Simulation summary

- monoclinic GeSi$_{4}$C$_{5}$ (#8): PET-OMat-S (machine-learned potential) bulk modulus 198 GPa
- monoclinic Mg$_{2}$SnZnO$_{4}$ (#10): MACE-MPA-0 (machine-learned potential) (remark: doubtful: the cell is unstable against strain in DFT) bulk modulus 106 GPa
- δ-Ni$_{2}$Al$_{3}$: PBEsol bulk modulus 143 GPa
- rhombohedral KScSSe (#160): r2SCAN bulk modulus 49 GPa
- HfCo2Sn (P42/mmc): PET-OMat-S (machine-learned potential) bulk modulus 134 GPa
- ZnTiH6 (Fm-3m): PET-MAD-S 1.6 (machine-learned potential) (remark: doubtful: the cell is unstable against strain in DFT) bulk modulus 53 GPa
- SrRu2Ge2 (I4/mmm): PBEsol bulk modulus 91 GPa
- GaAlBSb3 (Cc), P1 order with 71% unlike pairs: PBEsol bulk modulus 65 GPa
- orthorhombic BaCuPb$_{2}$ (#63): PET-OMat-S (machine-learned potential) bulk modulus 36 GPa
- tetragonal Au$_{8}$Li (#139): PBEsol bulk modulus 155 GPa
- monoclinic Mg$_{2}$Sb$_{2}$O$_{7}$ (#12): r2SCAN bulk modulus 97 GPa
- YGa2AlN4 (I-4): SevenNet-l3i5 (machine-learned potential) bulk modulus 149 GPa
- V2MoGe6 (C222): PET-OMAD-S (machine-learned potential) bulk modulus 152 GPa
- rhombohedral Cu$_{2}$InGaO$_{4}$ (#166): r2SCAN bulk modulus 152 GPa
- tetragonal TiHfCN (#123): PET-OMAD-S (machine-learned potential) bulk modulus 253 GPa
- rhombohedral TaCoSi (#166): r2SCAN bulk modulus 196 GPa